Calculated properties

Formula, Space group, Method, Remark, Result
Fe5Ta4Hf, P4/mmm, r2SCAN, -, Bader partial charge averaged over Hf sites 1.27 e; Bader partial charge averaged over Ta sites 0.84 e; Bader partial charge averaged over Fe sites -0.93 e
Al7BN8, Cm, r2SCAN, -, bulk modulus B0 221 GPa
SnSr3N, Pm-3m, r2SCAN+rVV10, -, imaginary part of the interband dielectric function at 3 eV 5.1; imaginary part of the interband dielectric function at 5 eV 4.3
HfZrCuZn, F-43m, r2SCAN, -, optical reflectivity R at 450 nm 43 %; optical reflectivity R at 550 nm 52 %; optical reflectivity R at 633 nm 52 %; optical reflectivity R at 650 nm 52 %
CrSrBa2N4, Pmmn, r2SCAN, elastically unstable, elastic constant C44 -37.3 GPa; elastic constant C55 -8.3 GPa; elastic constant C66 49.6 GPa
CuAgBa4O6, Cmcm, r2SCAN+U, -, V/N 17.7 Å^3/atom
W6AlK5O22, C2, r2SCAN shifted to the HSE06 gap, -, "photon energy hν at the 1 per micron onset of direct absorption 5.34 eV; calculated absorption threshold measured from the band-gap energy 0.17 eV; photon energy hν at the 10 per micron onset of direct absorption 5.61 eV; direct absorption coefficient at 589 nm 0.00 per μm; ideal solar cell efficiency η (thickness L = 0.5 μm, direct absorption) 0.0 %"
NbBiSr2O6, P4mm, r2SCAN, -, average Bader volume of Sr 18.8 Å^3; average Bader volume of Bi 18.2 Å^3; average Bader volume of Nb 10.0 Å^3; average Bader volume of O 16.2 Å^3
Al5IrNiLa, Imm2, r2SCAN, -, principal component of the electric field gradient at the lanthanum site 15.4 ×10²¹ V/m²; La quadrupolar asymmetry parameter ηQ 0.17; magnitude of CQ(La) 76.7 MHz; maximum lanthanum nuclear quadrupole resonance (NQR) frequency 16.4 MHz; principal component of the electric field gradient at the nickel site -1.78 ×10²¹ V/m²; Ni quadrupolar asymmetry parameter ηQ 0.96
Al2PdHf, Cmcm, r2SCAN, -, average Bader volume of Hf 15.7 Å^3; average Bader volume of Pd 28.4 Å^3; average Bader volume of Al 11.5 Å^3
Rh2NdP2, P4/nmm, r2SCAN, -, unscreened intraband plasma energy 3.54 eV; lowest bare plasma energy over all polarisations 2.67 eV; lowest-energy plasmon 18.98 eV; solar-weighted absorptance of an optically thick sample 48 %; T_lum (film thickness 10 nm) 31 %; hyperbolic bandwidth 0.00 eV
ordered CaIn0.8Al0.2, P4/mmm, r2SCAN, -, plasma energy 5.83 eV; rms band velocity at the Fermi level 9.38 ×10⁵ m/s; λ × ρ0 14.0 ×10⁻¹⁶ Ω m²; plasma frequency along the direction where it is lowest 5.64 eV; maximum plasma energy ħω_p 5.92 eV; ρλ product along the best axis 13.1 ×10⁻¹⁶ Ω m²
BiSn4La3, I4/mcm, r2SCAN, -, average Bader volume of La 24.8 Å^3; average Bader volume of Sn 32.7 Å^3; average Bader volume of Bi 38.8 Å^3
strontium hexafluorotitanate, Fm-3m, r2SCAN, -, pressure derivative of the band gap 43.6 meV/GPa; calculated band gap volume deformation potential -2.33 eV; calculated slope of the minimum direct gap vs. ln(V/V0) -2.33 eV; bulk modulus 53.5 GPa
TaKCl2F4, P42/mcm, r2SCAN, -, formation energy -2.92 eV per atom
SnHgAs2, I-42d, HSE06, -, calculated E_gap 0.00 eV
orthorhombic silicon diarsenide, -, r2SCAN+rVV10 shifted to the HSE06 gap, -, "calculated absorption threshold measured from the band-gap energy 0.31 eV; photon energy hν at the 10 per micron onset of direct absorption 2.64 eV; direct absorption coefficient at 589 nm 3.5 per μm; ideal solar cell efficiency η (thickness L = 0.5 μm, direct absorption) 22.1 %"
PaScLi2Se4, P2/m, r2SCAN, -, 3d-projected local density of states at the Fermi level per eV per scandium atom 0.91; 6d-projected local density of states at the Fermi level per eV per protactinium atom 0.31; 5f-projected local density of states at the Fermi level per eV per protactinium atom 1.44; 4p-projected local density of states at the Fermi level per eV per selenium atom 0.040
Hf4PTe5, C2/m, r2SCAN+rVV10, -, maximum ρλ over the transport axes 174 ×10⁻¹⁶ Ω m²
BaHf4(PO4)6, R-3, r2SCAN, -, Bader partial charge averaged over Ba sites 1.71 e; Bader partial charge averaged over Hf sites 2.86 e; Bader partial charge averaged over P sites 3.92 e; Bader partial charge averaged over O sites -1.53 e
Ru2VNb5, I4/mmm, r2SCAN, -, principal component of the electric field gradient at the vanadium site -2.50 ×10²¹ V/m²; V quadrupolar asymmetry parameter ηQ 0.00; magnitude of CQ(V) 3.14 MHz; maximum vanadium nuclear quadrupole resonance (NQR) frequency 0.673 MHz; principal component of the electric field gradient at the ruthenium site 7.45 ×10²¹ V/m²; Ru quadrupolar asymmetry parameter ηQ 0.39
C17H15ClCuN2O2, P-1, r2SCAN+rVV10, -, magnitude of CQ(Cl) 9.88 MHz; maximum chlorine nuclear quadrupole resonance (NQR) frequency 4.96 MHz
AcTlOBr2, P4/nmm, HSE06, -, calculated min. direct gap 2.94 eV; calculated band gap including spin-orbit coupling 2.73 eV; calculated spin-orbit-corrected direct band-gap energy 2.91 eV
bromide of Millon's base, P63/mmc, r2SCAN+rVV10, -, Bader partial charge averaged over Hg sites 0.82 e; Bader partial charge averaged over N sites -0.98 e; Bader partial charge averaged over Br sites -0.65 e
Cu4LaGeP2, P4/nmm, r2SCAN, -, principal component of the electric field gradient at the lanthanum site -0.76 ×10²¹ V/m²; La quadrupolar asymmetry parameter ηQ 0.00; magnitude of CQ(La) 3.77 MHz; maximum lanthanum nuclear quadrupole resonance (NQR) frequency 0.808 MHz; principal component of the electric field gradient at the copper site 0.99 ×10²¹ V/m²; Cu quadrupolar asymmetry parameter ηQ 0.43
C14H18BrNOS, P21, r2SCAN+rVV10, -, first-neighbor distance r(H–N) 1.02 Å; first-neighbor distance r(C–H) 1.08 Å; first-neighbor distance r(C–O) 1.23 Å; distance between nearest carbon atoms 1.33 Å; first-neighbor distance r(C–S) 1.80 Å; first-neighbor distance r(C–Br) 1.90 Å
Ga2InBr8, C2/m, r2SCAN+rVV10, -, formation energy -0.87 eV per atom
Au6Pd7Ca4, Im-3m, r2SCAN, -, first-neighbor distance r(Pd–Au) 2.63 Å; first-neighbor distance r(Ca–Pd) 3.06 Å
Pd6Ca2BAs, Pmmn, r2SCAN, -, calculated E_gap 0.00 eV
Zn3Au2Ca2, C2/m, r2SCAN, -, formation energy -0.54 eV per atom
Sr4N2ClF, R-3m, r2SCAN, -, in-plane electron effective mass m*ab 0.42 mₑ; effective mass of electrons along the crystallographic c axis 0.47 mₑ
Au4Ca3, R-3, r2SCAN, -, imaginary part of the interband dielectric function at 0.5 eV 76; imaginary part of the interband dielectric function at 0.75 eV 42; imaginary part of the interband dielectric function at 1 eV 23; imaginary part of the interband dielectric function at 1.25 eV 19; imaginary part of the interband dielectric function at 1.5 eV 15; imaginary part of the interband dielectric function at 2 eV 15